With rev-vdW-DF2//r2SCAN+rVV10, we obtain for the reaction Hf* + F* + SiH4(g) → HfH* + SiH3F(g) at a top Hf atom (originally bonded to 6 F; already out on the surface, 6.3 Å from its lattice site) on fluorinated monoclinic HfO2(-111), with 18.3 F per nm² (in a rebuilt form of the surface, 1.31 nm² cell) (remark: not checked against measurements; the surface has many rebuilt forms, and lower ones may exist; the surface is metastable, as it has a lower form) a reaction energy for uptake of the ligand of 1.23 eV.

With ωB97M-V/C-PCM//B3LYP-D4, we obtain for H3PO4-facilitated water attack on cluster-modeled SiCN (Si(NH2)3-NHSi(CH3)3) with Si-N bond rupture in an aqueous medium (3 additional explicit H₂O, etchant at 1 mol L⁻¹, associative reaction path) (remark: this method missed its lab check; the change with temperature is unreliable; probably overstates the barrier, as another protonated group would leave first; another of the molecules may react from a side branch more easily; rough, as its top isn't a saddle; ωB97M-V's Si-N barriers are far below those from measured etch rates) a base-10 logarithm of the per-bond Eyring rate in s⁻¹ at 80 °C and an etchant concentration of 1 mol L⁻¹ of 8.6 and a base-10 logarithm of the per-bond Eyring rate in s⁻¹ at 160 °C and an etchant concentration of 1 mol L⁻¹ of 7.1.

Calculations on 2H-MoSe2 (P63/mmc) with Tc on 4.17% of the Mo sites (6.7×10²⁰ cm⁻³) (bulk layered crystal, periodic array of neutral dopants, at the undoped r2SCAN+rVV10 lattice, site symmetry mm2, no spin-orbit coupling) with TASK on r2SCAN+rVV10 geometries (remark: not checked against measurements; another form is close in energy, and other methods may prefer it) yield a dopant-induced VB edge shift (host-core reference) of -0.025 eV, a remaining spectral weight at the top of the valence band of 97 %, a projection of the VBM state onto Tc of 3.7 % and a spin splitting at the top of the valence band (E_minority − E_majority) of 0.049 eV.

Calculations on the step along [001] on the (110) surface of Ir [Fm-3m] (unreconstructed, one layer high, from the vicinal (320) surface with terraces 6.8 Å wide) with RPBE on rescaled PBEsol geometries (remark: rough, as it depends on the slab's thickness; such dipoles came out smaller than the few measured ones) yield a step dipole per period along the edge (positive values lower the work function) of 0.003 D.

With r2SCAN, we obtain for polar orthorhombic Hf0.5Zr0.5O2 (space group Pca2_1) with 3.12% of the cations replaced by Sr and 6.25% by Ta (zero stress, one Zr15Hf14Ta2SrO64 SQS supercell, coherent switching, oxygen moving across the cation planes, Pbcm pathway) (remark: not checked against measurements) an energy barrier to polarisation reversal, ΔEb of 151.3 meV per formula unit, an energy of the switched state relative to the initial state, with the dopant sites unchanged of -1.2 meV per formula unit and a Psp (half the switching charge along c) of 68.4 μC cm⁻².

With HSE06 ΔSCF on r2SCAN+rVV10 geometries, we obtain for an N atom (in C9H17N2Zr; bonded to 2 C and Zr, and to Zn of the surface; one of 2 alike) of the adsorbed product of the step O-H* + ZrCp(NMe2)3 → O-Zr(C5H5)(NMe2)2* + HNMe2 on hydroxyl-covered wurtzite-type ZnO(0001) bearing 5.6 bridge-bonded OH groups per square nanometer (coverage 0.92 × 10¹⁴ cm⁻²) (remark: its lab check passed, but had no case like this; the slab has an unscreened polarization field; the slab's own field lowers the top's lines by roughly 0.2 eV against the substrate's; the product may have lower forms) a N 1s BE (vs. E_vac of the adsorbate-free surface, one-point calibration to experiment) of 400.96 eV.

Calculations on an O atom (bonded to 1 In, 1 Ga and 2 Zn; 2.54 Å from the defect) at an O vacancy with one H 3.9 Å away (charge -1; as H on metal; the missing O was bonded to 1 Ga and 3 Zn; the metals nearest to the vacant site are Ga at 1.6 Å, Zn at 1.6 Å, Ga at 2.0 Å, Ga at 3.2 Å and Ga at 3.3 Å) in amorphous phase of In-Ga-Zn-O with 1:3:2 cation stoichiometry with HSE06 on r2SCAN geometries (remark: such values missed their lab check; a learned potential made the glass; it may ionize in a larger cell; metals trap two of the electrons, and in HSE06 such forms are almost never as stable as charge +1; the sign means little, as η is near 1) yield a ¹⁷O QCC (C_Q) of -3.39 MHz.

With HSE06 on r2SCAN geometries, we obtain for an O atom (bonded to 2 In and 2 Zn; 2.51 Å from the defect) at interstitial H (charge -1; as H on metal; nearest metals Zn at 1.8 Å, In at 1.9 Å, Ga at 2.6 Å, Ga at 3.0 Å and In at 3.0 Å) in amorphous In-Ga-Zn oxide (In:Ga:Zn = 3:2:1) (remark: such values missed their lab check; a learned potential made the glass; usually not the lowest form at this charge) a ¹⁷O QCC (C_Q) of -2.65 MHz.

With r2SCAN on HSE06 geometries, we obtain for a S-on-O substitution adjacent to a W-on-Hf substitution (SO–WHf) in m-hafnium(IV) oxide (charge +1, spin 1/2, on the O site with 4 Hf at a mean 2.20 Å, about C1 symmetry, nucleus: Hf with 6 O at 2.00 to 2.36 Å and 1 S at 2.48 Å, 3.77 Å from the atom with the most spin) (remark: hardly checked against measurements for such a metal; the isotropic part lacks core polarization) a Hf-177 isotropic HFCC of 17.2 MHz and a ¹⁷⁷Hf dipolar HFC A_dip (A∥ = A_iso + 2A_dip) of 0.91 MHz.

Calculations on the gas-phase ligand-exchange reaction Pt(CH2CHCH2)2 + SiCl(CH3)3 → Pt(CH2CHCH2)Cl + Si(CH2CHCH2)(CH3)3 with ωB97M-V//ωB97X-D3(BJ) (remark: not checked against measurements) yield an enthalpy change from reactants to products at 298 K of 90.4 kJ/mol, a ΔG_rxn (100 °C, 1 bar) of 75.6 kJ/mol, a ΔG_rxn (200 °C, 1 bar) of 72.7 kJ/mol, a ΔG_rxn (300 °C, 1 bar) of 70.0 kJ/mol and a ΔG_rxn (400 °C, 1 bar) of 67.5 kJ/mol.

With rev-vdW-DF2, we obtain for the band of the C-H stretch of CH bonded to two C, Pt and Ru (4 modes per cell) at the reacting site after the step Pt(MeCp)Me3 → C9H15Pt* + H* (Pt(MeCp)Me3 dissociates at a C-H bond of the ring's methyl) on uncovered (0001) face of ruthenium (1.0 nm² supercell) (remark: the product may have lower forms) an average bond length for the stretching mode of 1.093 Å.

Calculations on anatase TiO2 (101) (bulk I41/amd, free-standing slab, 6 cation layers) (Nd-doped on Ti sites in a 2×1 cell, 2 Nd and 1 O vacancy per 39 Å² cell, bare, dopants in the middle layers) with one-shot HSE06 on r2SCAN+rVV10 orbitals and geometries (remark: not checked against measurements; the k-mesh can miss a band edge; 4f levels left out) yield a higher of the two faces' vacuum levels minus the valence band edge energy of 8.41 eV and an E_vac − E_VBM at the surface with the lower E_vac of 7.94 eV.

With LC-ωPBE-D3(BJ)/SMD//B3LYP-D4, we obtain for aqueous-phase Si–Cl bond breaking induced by the HF2⁻ ion in Si(SiH3)3–Cl (model cluster for halogen-etched silicon) (associative path, 1 extra explicit water, 1 M etchant) (remark: this method missed its lab check; with so few waters the barrier may be far off) a Gibbs energy of activation at 25 °C taken as the largest increase from the reactants or any preceding minimum of 26.0 kJ/mol and a base-10 logarithm of the per-bond Eyring rate in s⁻¹ at 25 °C and an etchant concentration of 1 mol L⁻¹ of 8.2.

With DLPNO-CCSD(T)/CBS//B3LYP-D4 plus ωB97M-V/SMD solvation, we obtain for the NH3-assisted hydrolysis of the Si-O bond of Si(OH)3-OH in aqueous solution (3 additional explicit H₂O, etchant at 1 mol L⁻¹, associative reaction path) (remark: this method missed its lab check) a Gibbs energy of activation at 25 °C taken as the largest increase from the reactants or any preceding minimum of 64.9 kJ/mol and a base-10 logarithm of the per-bond Eyring rate in s⁻¹ at 25 °C and an etchant concentration of 1 mol L⁻¹ of 1.4.

With ωB97M-V/SMD//B3LYP-D4, we obtain for the aqueous cleavage of the Ti-O bond of Ti(OH)3-OTi(OH)3 (a cluster model of TiO2) by HF (3 further explicit waters, etchant at 1 mol/L, a path on which the metal first binds the new group) (remark: this method missed its lab check; includes the metal's uptake of water; the metal may hold too few waters; forms with a further bridge, which can be much lower, were left out) a ΔE_elec of the reactant complex vs. separated reactants of -87.3 kJ/mol, a relative electronic energy of TS1 (Ti–F formation and H transfer, separated reactants set to zero) of -61.6 kJ/mol, an electronic energy change from separated reactants to the intermediate in which the metal has gained a ligand other than water and the bond is still intact of -122.3 kJ/mol, an Eel(TS2, Ti–O cleavage) − Eel(separated reactants) of -82.7 kJ/mol and an E_elec(PC) rel. to isolated reactants of -82.5 kJ/mol.

With rev-vdW-DF2//r2SCAN+rVV10, we obtain for the etch step (*N)2(*NH)SiF + HF(g) + HF(g) → (*N)2SiF2 + *NH2 + HF(g) (HF breaking the Si-N back bond (to *NH), with a second HF as the proton's relay) on amorphous Si3N4 functionalized with NH2 (4.3/nm²) and NH (4.3/nm²) (Si site with initial bond lengths Si-F 1.61 Å and Si-N 1.70, 1.78, 1.82 Å, breaking the 1.70 Å bond, 1.16 nm² cell) (remark: not checked against measurements; its edge-sharing tetrahedra may be unusually reactive; one patch of a glass that a learned potential made; one site of one small amorphous model; the path runs on past a lower adduct; the surface is metastable, as it has a lower form) an energy of reaction for infinitely separated reactants and products of 1.19 eV, an energy change on forming the adsorbed products from the separated reactants of 0.53 eV and an E_des of the gaseous product of 0.67 eV.